{"compound": "pair of neutral Ge and Sb atoms in vacuum", "system": "lowest electronic state found, relative to the separated-atom limit", "method": "scalar-relativistic ωB97M-V", "remark": "not checked against measurements", "interaction energy (2.2 Å apart) [eV]": -2.017}
{"compound": "yttrium aluminum garnet (Y3Al5O12)", "system": "sodium atom occupying an yttrium lattice site (Na(Y))", "method": "r2SCAN with HSE06 band edges + a polaron self-interaction correction", "zero phonon line (electron capture at charge -1) [eV]": 4.16, "relaxation energy (electron capture at charge -1) [eV]": 1.26, "mean phonon energy (electron capture at charge -1) [meV]": 67, "lower bound on the Huang Rhys factor (electron capture at charge -1)": 18.8, "classical barrier to nonradiative capture (electron capture at charge -1) [eV]": 1.67, "emission width at 300 K (electron capture at charge -1) [eV]": 0.74}
{"compound": "amorphous phase of In-Ga-Zn-O with 1:3:2 cation stoichiometry", "system": "Ga atom (neighbours O at 1.81, 1.83, 1.89 and 1.91 Å; nearest metal In at 3.03 Å), quenched structure 4, no defects", "method": "DFT-r2SCAN", "remark": "not checked against measurements; a learned potential made the glass", "initial-state Ga 1s binding-energy shift (relative to its element's mean in the defect-free film) [eV]": -0.01}
{"compound": "amorphous Ga-Zn-O with Ga:Zn = 1:1", "system": "O atom (bonded to 2 Ga and 1 Zn; 3.77 Å from the defect) at an O vacancy (charge +2; the missing O was bonded to 1 Ga and 3 Zn; nearest metals Ga at 2.1 Å, Zn at 2.2 Å, Zn at 2.2 Å, Zn at 2.2 Å and Ga at 3.0 Å)", "method": "DFT-r2SCAN", "remark": "not checked against measurements; a learned potential made the glass; includes a lasting rearrangement of the glass; without the cell's charged background, about 0.2 eV higher per unit of positive charge; with the core hole its sign may differ", "initial-state O 1s binding-energy shift (relative to its element's mean in the defect-free film) [eV]": -0.25, "initial-state O 1s binding-energy shift (relative to the same atom without the defect) [eV]": 0.02}
{"compound": "La3Tl5", "space_group": "Cmcm", "system": "r2SCAN structure, axes b < a < c", "method": "HSE06 + Boltzmann transport with a constant mean free path", "remark": "not checked against measurements", "transverse orbital magnetoresistance Δρ/ρ (averaged over three axes, with field times mean free path at 100 T nm) [%]": 4.6, "transverse orbital magnetoresistance Δρ/ρ (averaged over three axes, with field times mean free path at 1000 T nm) [%]": 88, "longitudinal orbital magnetoresistance Δρ/ρ (averaged over three axes, with field times mean free path at 100 T nm) [%]": 1.8, "longitudinal orbital magnetoresistance Δρ/ρ (averaged over three axes, with field times mean free path at 1000 T nm) [%]": 24}
{"compound": "the 180° domain wall on (31-40) in wurtzite CuBr", "system": "an IDB* with a kink every 3½ cells, whose step moves those kinks", "method": "DFT-r2SCAN", "remark": "not checked against measurements", "wall energy [mJ/m²]": 9.4, "barrier for the whole wall to move one step [mJ/m²]": 27.1, "change in polarization across the wall [μC/cm²]": 59.3}
{"compound": "clean Mo(110) surface", "system": "reaction EtSH → C2H5S* + H* (EtSH = ethanethiol), 1.12 nm² slab cell, gas phase at 10 Pa", "method": "transition-state theory on rev-vdW-DF2//r2SCAN+rVV10", "remark": "this method missed its lab check on sticking probabilities; an upper limit; no saddle was found", "log10 of the reaction probability per collision (250 °C)": 0.0}
{"compound": "a 3-layer stack of WSi2N4 in AbBcBbA BcCaCcB CbBaBbC stacking", "system": "sites lettered from the bottom, anions in capitals", "method": "HSE06 on r2SCAN+rVV10 geometries", "remark": "not checked against measurements", "share of the conduction band minimum on layer 2 from the bottom [%]": 86, "share of the conduction band minimum on layer 3 from the bottom [%]": 14}
{"compound": "gas-phase reaction HfBr4 + NH3 → HfBr3(NH2) + HBr", "method": "ωB97M(2)//PBE0-D3(BJ)", "remark": "not checked against measurements; the barrier from the reactants' complex may be much higher", "activation enthalpy at 298 K (one step, from separated reactants) [kJ/mol]": 79.6}
{"compound": "pair of neutral Cu and Br atoms in vacuum", "system": "lowest-energy electronic solution found, head-on encounter, energy as E_CM", "method": "scalar-relativistic r2SCAN", "remark": "not checked against measurements", "distance of closest approach (at 1000 eV) [Å]": 0.581, "distance of closest approach (at 3000 eV) [Å]": 0.4042}
{"compound": "neopentane adsorbed on bare Cu(111)", "system": "adsorbed without dissociation, 1.14/nm²", "method": "r2SCAN+rVV10", "shortest bond from adsorbate H to surface Cu [Å]": 2.30}
{"compound": "gas-phase reaction Ni(guan)2 → Ni(guan) + guan", "system": "guan: N,N'-diisopropyl-2-dimethylamidoguanidinato", "method": "PBE0-D3(BJ)", "remark": "a ground state's spin is unsure", "Ni-N distance to the leaving ligand in the reactant [Å]": 1.934, "total Wiberg-Mayer bond order to the leaving ligand": 0.80, "Bader charge on the leaving ligand in the reactant [e]": -0.49, "electronic dissociation energy to unrelaxed fragments [kJ/mol]": 459}